Compound; Symmetry; System; Theory; Remark; Result
α-cristobalite SiO2(101) with a single-silanol density of 4.9 nm⁻²; -; "reaction O-Si(OEt)3* + N2H4 → O-Si(OEt)2(NHNH2)* + EtOH (co-reactant's ligand exchange; following O-H* + Si(OEt)4 → O-Si(OEt)3* + EtOH; the grafted Si is bonded to one O of the surface), simulation cell of area 1.63 nm²"; rev-vdW-DF2//r2SCAN+rVV10; "r2SCAN+rVV10 missed its lab check on barriers; a higher saddle may lie on the way"; "forward barrier from the adsorbed state 1.25 eV; energy of the activated complex with the isolated reactants taken as zero 0.38 eV; activation barrier for the reverse reaction, starting from the adsorbed products 0.47 eV; effective activation barrier E_eff (maximum height of any state above any preceding state, desorption included) 1.38 eV"
hafnium(IV) oxide; Pca2_1; H in an interstitial position adjacent to an Y-for-Hf substitution, charge -1, spin 1/2, about C1 symmetry, nucleus: H with 1 O at 1.53 Å, 2 Hf at 2.18 to 2.39 Å and 1 Y at 2.39 Å, part of the defect and with the most spin; DD-PBE0 on HSE06 geometries; "this charge is never the stable one; the electron may be partly the host's own"; "¹H isotropic hyperfine coupling constant 773 MHz; T(¹H) (A∥ = A_iso + 2T) 7.76 MHz; net spin within the atom's Voronoi cell 0.469 electrons"